Computed values

| crystal | case | theory | remark | result |
|---|---|---|---|---|
| hydrogen-terminated silicon (111) surface (one H per topmost atom) after replacing 5.2 hydrogen atoms per square nanometer with chlorine | recoil ejection of Cl from the surface, outward normal impulse on an outermost chlorine atom bound to 1 surface silicon atom, 1.15 nm² simulation cell at 0 K | PBEsol on r2SCAN geometries | the same calculation in r2SCAN missed its lab check on differences between elements' cohesive energies | rigid dissociation energy for loss of neutral Cl (no atoms relaxed) 4.35 eV |
| α-cristobalite SiO2(101) with 4.9 OCH3 per nm² | recoil ejection of O(CH3) from the surface, O(CH3) recoiling as a unit along the outward normal, bound to the surface by 1 O–Si bond, its O initially 1.83 Å below the uppermost atom, 1.63 nm² supercell at 0 K | PBEsol on r2SCAN geometries | not checked against measurements | frozen-fragment dissociation energy for loss of neutral O(CH3) 5.58 eV |